DFT results

Rb2CrF4 in I4/mmm / DFT (PBEsol) / lowest zone-center optical phonon frequency (negative if imaginary) 70.50 1/cm
PtAg in P-3m1, no. 164, lattice parameters set to AuAg values / DFT (r2SCAN) / mean distance to the closest neighbouring atom 2.885 Å / average Pt-site bond length (12 nearest neighbors) 2.895 Å